Calculated properties

When Cu4HF3 (Pm-3m, No. 221) is calculated with PET-MAD-S 1.6 (machine-learned potential), the formation enthalpy is -0.58 eV/atom.
When C23H11F5O2S2 (P-1, No. 2) is calculated with rVV10 (remark: without LO-TO splitting), the ω_max(Γ) is 3180 1/cm.
When Ir2B3 (P6_3/mmc, No. 194) is calculated with MS-B86bl, the computed Eg is 0.00 eV.
We ran HSE06 on YCuSnS3 (P21/m) and found that its computed Eg is 2.09 eV.
We ran HSE06+D3(BJ) on CTe2 (Cmce) (at 3 GPa) and found that its lowest optical phonon frequency at Γ (imaginary shown as negative) is 40.69 1/cm.
When Mg2Y3In (P-3m1) is calculated with PBEsol (remark: without LO-TO splitting), the ω_max(Γ) is 232 1/cm.
We ran DD-RSH-CAM on Cd2AlIn3O8 (R-3m, No. 166) and found that its computed lowest direct bandgap is 3.949 eV.
When Cs2AuIrCl6 (Fm-3m, No. 225) is calculated with PBEsol, the DOS within ~0.2 eV of EF is 0.755 states/eV per atom.
We ran PBEsol on Rb2NbCl6 (Fm-3m, No. 225) and found that its computed Eg is 0.00 eV.
We ran r2SCAN on CsFe2Bi2 (I4/mmm) and found that its DOS within ~0.2 eV of EF is 0.449 states/eV per atom, its spin polarisation near the Fermi level is -33.00 % and its maximum site-projected spin moment is 2.892 μB.
We ran MACE-MPA-0 (machine-learned potential) on GeZrO3 (R3m) and found that its average volume per atom is 15.1 Å³ per atom.
We ran HSE06+D3(BJ) on C12H8AuN5O3 (C2, No. 5) and found that its computed lowest direct bandgap is 2.465 eV.
We ran SevenNet-0 (machine-learned potential) on La3Pd4Ag4 (Immm, No. 71) (at the lattice parameters of La3Pd4Zn4) and found that its arithmetic mean of the Voigt and Reuss shear moduli is 14.04 GPa, its Hill Young's modulus EH is 40.42 GPa, its Poisson's ratio (Hill) is 0.440, its polycrystalline longitudinal sound velocity is 3.761 km s⁻¹, its S-wave velocity of the polycrystalline material is 1.233 km s⁻¹ and its Debye temperature from elastic wave velocities is 151.9 K.
When LaAgGe2Al (I-4m2, No. 119) is calculated with r2SCAN, the mass density is 6.694 g/cm^3, the mean nearest-neighbour distance is 2.764 Å, the lattice parameter a is 4.208 Å, the length of lattice vector c is 11.74 Å and the mean distance between the germanium site and the 5 closest atoms is 2.651 Å.
We ran GAM on Ta4VWMn2 (P4/mmm, No. 123) (+3% (001) biaxial strain) and found that its average volume per atom is 15.9 Å³ per atom.
We ran PBEsol on CaPb2Hf3O9 (Cmmm) (at 3 GPa) and found that its me* is 0.55 m_e.